Simulation summary

Within r2SCAN, vacancy-mediated Hf diffusion in ruthenium silicide RuSi (space group Pm-3m) (Ru-substitutional, in a pair with V_Ru, rich limits at Δμ_i = 0 or zero vacancy formation energy, whichever is reached first, without other compounds) (remark: this method missed its lab check; may not be converged with the cell's size; an upper bound; diffusion in real samples may be far faster) is found to have an E_a for diffusion, equilibrium c_v, Ru-rich of 3.95 eV and an E_a for diffusion, equilibrium c_v, Si-rich of 3.68 eV.

a missing indium atom near the interface of In0.5Ga0.5As coherently grown on InP(001) (depth 2.2 Å in In0.5Ga0.5As from interface 1, 4 As nearest neighbours) was studied in r2SCAN (remark: one site in one model; one charge is only metastable; the defect moves or rebonds away from this site; the same calculation in HSE06 missed its lab check), where its E_t − E_v (+3/+2), In0.5Ga0.5As equals -0.13 eV, its E_t − E_v (+3/+1), In0.5Ga0.5As equals -0.36 eV and its E_t − E_v (+2/+1), In0.5Ga0.5As equals -0.58 eV.